First-principles data

Compound & Space group & Case & Method & Result & lab value \\
\hline
FeSi-type RuSi & P213 & - & DFT (r2SCAN) & mean electron mass 1.50 electron masses & - \\
KBa3IrO6 & No. 167 & - & DFT (r2SCAN) & electrons per atom (filled shells, K 3p) 5.9; band centre from the valence band top (filled shells, K 3p) -13.34 eV; electrons per atom (filled shells, Ba 5p) 5.9; band centre from the valence band top (filled shells, Ba 5p) -12.10 eV; electrons per atom (filled shells, Ir 5d) 6.4; band centre from the valence band top (filled shells, Ir 5d) -4.29 eV & - \\
CaY3Pt4 & No. 6 & - & DFT (r2SCAN) & elastic constant (C46) 0.2 GPa & - \\
C19H24Cl2N2O9 & No. 1 & - & r2SCAN+rVV10 & bulk modulus 14 GPa & - \\
Rh5Cu5B2 & No. 216 & - & DFT (r2SCAN) & plasma frequency 1.57 eV; rms Fermi velocity 1.64 ×10⁵ m/s; resistivity times mean free path 37.1 ×10⁻¹⁶ Ω m² & - \\
CdSc2S4 & Fd-3m & - & DFT (r2SCAN) & field gradient Vzz (Cd) 0.00 ×10²¹ V/m²; field gradient Vzz (Sc) -0.26 ×10²¹ V/m²; field gradient's asymmetry (Sc) 0.00; quadrupole coupling size (Sc) 1.41 MHz; highest NQR line (Sc) 0.302 MHz; field gradient Vzz (S) 4.59 ×10²¹ V/m² & - \\
Li2MgCoCl6 & No. 146 & - & r2SCAN+U & net moment 0.00 μB per atom & - \\
C9H7BrN2O4 & No. 4 & - & r2SCAN+rVV10 & elastic constant (C46) 2.7 GPa & - \\
Na2Li5Sn4 & No. 166 & Mössbauer hyperfine parameters of 119Sn & DFT (r2SCAN) & mean isomer shift against CaSnO3 or SnO2 2.14 mm/s & - \\
HfZr2InN & No. 123 & - & DFT (r2SCAN) & nearest neighbours (Hf–N) 2.15 Å; nearest neighbours (Zr–N) 2.30 Å; nearest neighbours (Zr–In) 3.15 Å & - \\
Ti2AuGa2 & No. 127 & - & DFT (r2SCAN) & energy of formation -0.47 eV per atom & - \\
Sc3Bi2Se & No. 70 & - & DFT (r2SCAN) & states at Fermi level with spin-orbit coupling 0.46 per eV per atom & - \\
Zr2NiPdAg2In2 & P-4m2 & - & DFT (r2SCAN) & quadrupole coupling size (Ni) 0.296 MHz; highest NQR line (Ni) 0.148 MHz; field gradient Vzz (Pd) -0.13 ×10²¹ V/m²; field gradient's asymmetry (Pd) 0.00; quadrupole coupling size (Pd) 2.15 MHz; highest NQR line (Pd) 0.644 MHz & - \\
Ba2BiCoO6 & No. 139 & - & r2SCAN+U & mean Bader basin volume (Ba) 21.8 Å³; mean Bader basin volume (Bi) 12.2 Å³; mean Bader basin volume (Co) 7.8 Å³; mean Bader basin volume (O) 13.0 Å³ & - \\
ScNb4Te8 & No. 194 & - & r2SCAN+rVV10 & states at Fermi level with spin-orbit coupling 0.40 per eV per atom & - \\
La3Pd2Au4 & No. 12 & - & DFT (r2SCAN) & electrons per atom (filled shells, La 5d) 2.1; band centre from the Fermi level (filled shells, La 5d) -2.75 eV; electrons per atom (filled shells, La 4f) 0.2; band centre from the Fermi level (filled shells, La 4f) -2.47 eV; electrons per atom (filled shells, Pd 4d) 9.3; band centre from the Fermi level (filled shells, Pd 4d) -2.89 eV & - \\
Sc3ZnGa3Ge2 & No. 189 & - & DFT (r2SCAN) & mean Bader charge (Sc) 1.48 e; mean Bader charge (Zn) -0.49 e; mean Bader charge (Ga) -0.34 e; mean Bader charge (Ge) -1.46 e & - \\
PdAu4Sn & No. 12 & - & DFT (r2SCAN) & elastic constant (C11) 146 GPa; elastic constant (C12) 121 GPa; elastic constant (C13) 122 GPa; elastic constant (C22) 154 GPa; elastic constant (C23) 129 GPa; elastic constant (C33) 195 GPa & - \\
C18H16BrNO2 & No. 2 & - & r2SCAN+rVV10 & electron mass (along a) 1.7 m_e; electron mass (at 5° from [01−1]) 17 m_e & - \\
Rb2PaI4Br2 & C2/m & - & r2SCAN+rVV10 & band centre from the valence band top (filled shells, I 5p) -2.75 eV; electrons per atom (filled shells, Br 4p) 5.3; band centre from the valence band top (filled shells, Br 4p) -3.42 eV & - \\
CsLiMnSe2 & No. 119 & - & r2SCAN+rVV10 & distance to the next valence band of its spin 0.46 eV & - \\
CaLa6Zn5 & Cmmm & - & DFT (r2SCAN) & electrons per atom (filled shells, La 5d) 2.7; band centre from the Fermi level (filled shells, La 5d) -1.36 eV; electrons per atom (filled shells, La 4f) 0.1; band centre from the Fermi level (filled shells, La 4f) -0.83 eV; electrons per atom (filled shells, Zn 3d) 9.9; band centre from the Fermi level (filled shells, Zn 3d) -7.06 eV & - \\
Co4Zn3 & No. 139 & - & DFT (r2SCAN) & shear modulus 57.5 GPa; Young's modulus 153 GPa; Poisson ratio 0.33; density 8.62 g/cm³; hydrostatic bulk modulus 150 GPa; universal anisotropy index 4.7 & - \\
MgIrBr6 & No. 12 & - & r2SCAN+rVV10 & field gradient Vzz (Mg) 0.34 ×10²¹ V/m²; field gradient's asymmetry (Mg) 0.96; quadrupole coupling size (Mg) 1.64 MHz; highest NQR line (Mg) 0.436 MHz & - \\
Hf4NiN2 & No. 63 & - & DFT (r2SCAN) & states at the Fermi level per eV per atom of its element (Hf 5d) 0.57; states at the Fermi level per eV per atom of its element (Ni 3d) 0.63; states at the Fermi level per eV per atom of its element (N 2p) 0.092 & - \\
Ta6ReTc & No. 139 & - & DFT (r2SCAN) & reflectance (450 nm) 50 %; reflectance (550 nm) 50 %; reflectance (633 nm) 58 %; reflectance (650 nm) 60 % & - \\
Rb3In2I5 & No. 12 & - & r2SCAN+rVV10 & nearest neighbours (In–I) 3.49 Å; nearest neighbours (Rb–I) 3.58 Å & - \\
Pd3Ag2Au & No. 11 & - & DFT (r2SCAN) & plasma frequency 5.39 eV; rms Fermi velocity 6.11 ×10⁵ m/s; resistivity times mean free path 11.9 ×10⁻¹⁶ Ω m²; lowest plasma frequency 5.11 eV; highest plasma frequency 5.54 eV; resistivity times mean free path along best axis 10.5 ×10⁻¹⁶ Ω m² & - \\
BaAgSn & P63/mmc & - & DFT (r2SCAN) & states at the Fermi level per eV per atom of its element (Ba 5d) 0.70; states at the Fermi level per eV per atom of its element (Ag 4d) 0.13; states at the Fermi level per eV per atom of its element (Sn 5s) 0.023; states at the Fermi level per eV per atom of its element (Sn 5p) 1.98 & - \\
Ni2Al5 & No. 15 & - & DFT (r2SCAN) & volume 14.2 Å³ per atom & - \\
CuAgIn & No. 62 & - & DFT (r2SCAN) & interband ε2 (3 eV) 8.1; interband ε2 (5 eV) 3.6 & - \\
FeNi & No. 12 & - & DFT (r2SCAN) & net moment 1.79 μB per atom & Fe0.5Ni0.5 (alloy, Fm-3m): saturation moment per atom = 1.56 μB (single crystal, 300 K, disordered, volume magnetization) \\